Calculated properties

| Formula | Space group | System | Theory | Remark | Result |
|---|---|---|---|---|---|
| TiCuPt | P6<sub>3</sub>/mmc | - | r2SCAN meta-GGA | - | ΔE<sub>f</sub> -0.62 eV per atom |
| K<sub>2</sub>PbS<sub>2</sub>O<sub>8</sub> | R-3m | - | HSE06 hybrid DFT | - | ΔE<sub>f</sub> -1.75 eV per atom |
| ordered CdS<sub>0.4</sub>Se<sub>0.2</sub>Te<sub>0.4</sub> | I-4m2 | - | DSH | - | calculated smallest valence-to-conduction band gap at the same k-point 1.628 eV |
| Al4P3As | R3m | at 4 GPa | DD-RSH-CAM | - | calculated band-gap energy 2.09 eV |
| Ag<sub>3</sub>B | P6<sub>3</sub>22 | - | HSE06 hybrid DFT | doubtful: it includes the strain energy of another functional's geometry | ΔE<sub>f</sub> 0.58 eV per atom |
| V3S2 | I4/mmm | at 6 GPa | vdW-DF-cx | - | V/N 13.2 Å³ per atom |
| ordered Bi<sub>2</sub>S<sub>1.5</sub>Se<sub>0.5</sub>Te | R3m | - | rVV10 | - | electron effective mass 0.27 mₑ |
| wakefieldite (yttrium orthovanadate) | - | -4.5% (001) biaxial strain, out-of-plane dimension fixed | TM | - | strain energy E<sub>s</sub> 61.97 meV atom⁻¹; average in-plane stress (tensile positive) -18.29 GPa |
| Ba<sub>3</sub>MgO | Pm-3m | - | r2SCAN meta-GGA | - | frequency of the lowest Γ-point optical mode (negative values denote imaginary frequencies) 46.74 cm⁻¹ |
| ordered Ca<sub>2</sub>SeBr<sub>0.5</sub>Cl<sub>1.5</sub> | Cm | - | DFT (PBEsol) | - | calculated smallest valence-to-conduction band gap at the same k-point 3.170 eV |
| Zr<sub>2</sub>CN | P4mm | - | DFT (PBEsol) | - | resistivity ρ at 300 K 16.2 μΩ cm |
| V2Ni | P-3m1 | - | HSE06 hybrid DFT | - | bulk modulus B<sub>0</sub> 213 GPa |
| GaAl4N5 | I-4 | - | PET-MAD-S 1.6 (machine-learned potential) | without LO-TO splitting | ω<sub>max</sub>(Γ) 727 cm⁻¹ |
| K<sub>2</sub>CdSnO<sub>4</sub> | I-4 | - | MACE-MPA-0 (machine-learned potential) | doubtful: it relaxed to a cell whose proportions differ from the given one's by over 8% | ΔE<sub>f</sub> -1.59 eV per atom |
| ordered Rb<sub>0.5</sub>Cs<sub>0.25</sub>K<sub>0.25</sub>AgS | C2/m | +2% (100) biaxial strain | evGW0@r2SCAN | - | calculated band-gap energy 1.30 eV |
| CaMg6Sc | P-6m2 | on the lattice of CaMg6Y | WC | - | D(E) averaged from about 0.2 eV below to about 0.2 eV above E<sub>F</sub> 0.820 states/eV per atom |